Computed values

Pca2₁ ZrO₂ with Zn on 3.12% and W on 3.12% of the cation sites (fully relaxed, single Zr₃₀ZnWO₆₄ SQS) was studied in PBEsol (remark: not checked against measurements), where its B_VRH equals 195 GPa and its G_VRH equals 97 GPa.
the gas-phase ion-pair formation e⁻ + HfCp2Cl2 → HfCpCl2⁺ + Cp⁻ + e⁻ was studied in ωB97M-V//ωB97X-D3(BJ) (remark: not checked against measurements), where its Eth (thermochemical, 0 K) equals 8.95 eV.
the F⁻ + TaH₂⁺ ion-pair channel of gas-phase TaH₂F under electron impact was studied in r2SCAN-D4//ωB97X-D3(BJ) (remark: not checked against measurements), where its Eth (thermochemical, 0 K) equals 11.08 eV.
an O vacancy near the interface of a HfO₂ and SiO₂ bilayer on Si(001), HfO₂ outermost (2.1 Å into the amorphous SiO2 from interface 2, the first interface of SiO2 with HfO2, at a site bonded to 2 Si) was studied in HSE06 (remark: one site in one model; one charge is only metastable; includes a wider rearrangement of the stack; not converged with the cell's size; this method missed its lab check), where its thermodynamic transition level ε(+1/0) relative to the Si valence band maximum equals -0.54 eV, its energy from the +1/0 defect level up to the conduction band minimum of silicon equals 1.67 eV, its (+1/0) charge transition level above the VBM of amorphous SiO₂ equals 3.11 eV, its CTL (+1/0) depth below the a-SiO₂ CBM equals 4.36 eV, its (+1/0) charge transition level above the VBM of amorphous HfO₂ equals 2.65 eV and its CTL (+1/0) depth below the a-HfO₂ CBM equals 2.90 eV.
Within HSE06-D3//r2SCAN+rVV10, AlCl3 adsorbed on fluorinated bixbyite Y2O3(111), with 9.3 F per nm² (coverage 0.52 per nm², intact) (remark: not checked against measurements; one of several forms of this termination; counts from the monomer, though the vapour can be largely dimers) is found to have an E_ads (negative for stable adsorption) of -3.44 eV.
Cu_i in amorphous As₂Se₃ (charge: +1, configurational average over supercells) was studied in HSE06 on r2SCAN geometries (remark: the same calculation in r2SCAN missed its lab check; a learned potential made the glass; the guest binds to a flaw of the glass in some cells), where its migration energy barrier to a distance of 10 Å, referenced to the lowest site equals 0.78 eV.
a V_O + H + F complex near the a-Al₂O₃/a-InGaZnO₄ interface (in the amorphous Al₂O₃, 2.0 Å away from interface 1) was studied in HSE06 (remark: one site in one model; shallow levels aren't counted), where its only stable charge state within the gap of amorphous InGaZnO₄ equals 2 e.
An In atom (bonded to 6 O; 2.81 Å from the defect) at interstitial H (charge +1; as a hydroxyl; nearest metals In at 2.3 Å, Zn at 2.4 Å, Zn at 2.4 Å, Ga at 2.7 Å and In at 2.8 Å) in InGaZnO₄ quenched into the amorphous state at 3 K ps⁻¹ was studied in HSE06 on r2SCAN geometries (remark: such values missed their lab check, which had only other elements; a learned potential made the glass; includes a lasting rearrangement of the glass), where its indium-115 quadrupolar coupling C_Q equals -157 MHz.
Within r2SCAN ΔSCF, substitutional Sb next to substitutional C in c-silicon (charge -1, atom: C with 3 Si at 1.87 to 1.89 Å, part of the defect) (remark: such values missed their lab check; one k-point can split like atoms by about 0.3 eV) is found to have a C 1s core-level binding energy shift relative to substitutional C on the Si site in charge state 0 of -2.11 eV, a C 1s initial-state CLS vs. C_Si (q = 0) of -1.73 eV and a final-state contribution to the C 1s core-level shift relative to C on the Si site in charge state 0 of -0.38 eV.
An O atom (bonded to 4 In; 3.57 Å from the defect) at interstitial H (charge -1; as H on metal; nearest metals In at 1.8 Å, In at 2.0 Å, In at 2.5 Å, In at 3.3 Å and In at 3.7 Å) in amorphous In2O3 was studied in LAK on r2SCAN geometries (remark: such values missed their lab check; a learned potential made the glass; usually not the lowest form at this charge), where its ¹⁷O QCC (C_Q) equals -2.92 MHz.
Ni replacing Al in intermetallic CuAl in #12 (the 4i Al position whose shortest interatomic distance is 2.43 Å, to Cu, lattice parameter β = 125°) was studied in PBEsol (remark: not checked against measurements), where its formation energy relative to the most stable Ni site in the extreme Cu-rich limit, where a native defect has zero formation energy equals 1.16 eV, its formation energy relative to the most stable Ni site in the extreme Al-rich limit, where a native defect has zero formation energy equals 2.09 eV and its formation energy relative to the most stable Ni site, at the midpoint of the chemical potential range equals 1.63 eV.
NH₃ on fluorinated r-TiO₂(110) with terminal and bridging F densities of 5.2 and 5.2 nm⁻² (undissociated, 0.87 molecules/nm²) was studied in rev-vdW-DF2//r2SCAN+rVV10 (remark: not checked against measurements; depends on the slab's thickness; the surface is metastable, as it has a lower form), where its E_ads (negative for stable adsorption) equals -0.74 eV.
Y-doped, O-deficient tetragonal Hf₀.₅Zr₀.₅O₂ (P42/nmc) with Y on 6.25% of cation sites and compensating vacancies on 1.56% of O sites (on a (111) polar-phase template at -1% epitaxial strain, in its own energetically favored orientation, one Hf₁₅Zr₁₅Y₂O₆₃ quasirandom configuration) was studied in LDA (remark: the same calculation in r2SCAN+rVV10 missed its lab check), where its average clamped static dielectric constant equals 36.4, its clamped static out-of-plane κ for a fourfold axis about 55° to the film normal equals 36.1, its ε_min^S (static, smallest principal value) equals 22.2, its median principal value of the static relative permittivity tensor, constant strain equals 40.2 and its ε_max^S (static, largest principal value) equals 46.7.
One impact of a neutral 25 eV He atom on uncovered W(100) substrate (incident along the normal, on a line that passes 0.70 Å from W at the top and 1.64 Å from W 1.5 Å below the top, slab at 0 K, at the moment of the greatest force on the projectile) was studied in RPBE on r2SCAN geometries (remark: not checked against measurements; one trajectory, not a mean), where its E_pot relative to the resting slab plus the isolated projectile equals 15.50 eV.
the Cl₂ + Si(OH)₃(SiH₃) reaction yielding SiCl(OH)₃ + SiH₃Cl in water (non-ionized species at 1 mol·L⁻¹ in pure water, solvent not modeled explicitly) was studied in DLPNO-CCSD(T)/CBS//B3LYP-D4 plus ωB97M-V/SMD solvation (remark: checked against only a few measurements), where its ΔG at 25 °C equals -389.5 kJ/mol.
The reaction N-H* + SiH3Cl → N-SiH3* + HCl on NH₂/NH-terminated amorphous Si₃N₄ (4.3 NH₂/nm², 4.3 NH/nm²) (in-plane cell area 1.16 nm², pressure of the gas 10 Pa) was studied in transition-state theory on optB88-vdW//r2SCAN+rVV10 (remark: r2SCAN+rVV10 missed its lab check on sticking probabilities; its edge-sharing tetrahedra may be unusually reactive; one patch of a glass that a learned potential made; the adsorbed by-product has given its proton to another atom; the slab has a lower form), where its base-10 logarithm of the reverse rate coefficient in s⁻¹ at 250 °C equals 5.5.